{"formula": "hexagonal antiperovskite Ba₃SbN", "sg": "P6₃/mmc", "case": "S dopant on a N site, optimal growth conditions for forming the defect", "xc": "r2SCAN+rVV10 with HSE06 band edges", "remark": "further charges may be stable", "E_form (E_F at midgap) [eV]": 0.43}
{"formula": "bismuth niobate (BiNbO₄)", "sg": "P1̄", "case": "Ti dopant on a Nb site, 2i site, fractional coordinates 0.26, 0.67, 0.18, growth regime where this defect forms most readily", "xc": "r2SCAN with HSE06 band edges", "E_form (E_F at midgap) [eV]": 0.03}